DFT results

TaSn2(11-20) surface [P6222], 11.6 Å thick / OFR2 / near-Fermi-level density of states (DOS, window half-width ≈ 0.2 eV): 0.586 states/eV per atom
Y3CoAl3Sn2(10-10) surface [P-62m], 6.2 Å thick / DFT-r2SCAN (remark: doubtful) / near-Fermi-level density of states (DOS, window half-width ≈ 0.2 eV): 0.674 states/eV per atom
Cu7Al(11-20) surface [R-3m], 6.4 Å thick / DFT-r2SCAN / near-Fermi-level density of states (DOS, window half-width ≈ 0.2 eV): 0.286 states/eV per atom
Hf2ZrVN4 [R3m] / v2-sregTM / near-Fermi-level density of states (DOS, window half-width ≈ 0.2 eV): 0.476 states/eV per atom
CaPdBi(100) surface [Pnma], 14.8 Å thick / DFT-r2SCAN / near-Fermi-level density of states (DOS, window half-width ≈ 0.2 eV): 0.433 states/eV per atom
TiRuO4(001) surface [P21/c], 4.9 Å thick / DFT-r2SCAN / near-Fermi-level density of states (DOS, window half-width ≈ 0.2 eV): 0.330 states/eV per atom
CrAl2, slab model of the (001) surface, ~12 Å thick, outermost Al replaced by Mg / DFT-HSE06 / near-Fermi-level density of states (DOS, window half-width ≈ 0.2 eV): 0.387 states/eV per atom / spin polarization near the Fermi level: -17.62 % / highest spin magnetic moment among all atomic sites: 3.664 μ_B
Pt2Sn(100) surface [I4/mmm], 5.9 Å thick / DFT-r2SCAN / near-Fermi-level density of states (DOS, window half-width ≈ 0.2 eV): 0.529 states/eV per atom
Cu3Zn [Pm-3m], (111) surface, 8.4 Å film / DFT-r2SCAN / near-Fermi-level density of states (DOS, window half-width ≈ 0.2 eV): 0.403 states/eV per atom
Ti2WSi2, slab model of the (101) surface, approximately 11 Å thick, indexed in the ordered unit cell, with Hf on the outermost Ti sites / DFT-HSE06 / near-Fermi-level density of states (DOS, window half-width ≈ 0.2 eV): 0.325 states/eV per atom
MnP-type IrSi(110) surface [Pnma], 8.4 Å thick / DFT-PBEsol / near-Fermi-level density of states (DOS, window half-width ≈ 0.2 eV): 0.457 states/eV per atom
Sc4HfN5 [Immm], (010) surface, 8.9 Å film / GAM / near-Fermi-level density of states (DOS, window half-width ≈ 0.2 eV): 0.151 states/eV per atom
Sc6ZnBi2(10-10) surface [P-62m], 13.5 Å thick / BEEF-vdW / near-Fermi-level density of states (DOS, window half-width ≈ 0.2 eV): 1.582 states/eV per atom
Ag3Cu2(110) surface [P4/mmm], 8.0 Å thick / DFT-r2SCAN / near-Fermi-level density of states (DOS, window half-width ≈ 0.2 eV): 0.305 states/eV per atom
Ti2NbIn [Cmcm] / DFT-HSE06 / near-Fermi-level density of states (DOS, window half-width ≈ 0.2 eV): 0.733 states/eV per atom
Pd2Ni3GeSi3 [Amm2], (010) surface, 21.5 Å film / HSEsol / near-Fermi-level density of states (DOS, window half-width ≈ 0.2 eV): 0.311 states/eV per atom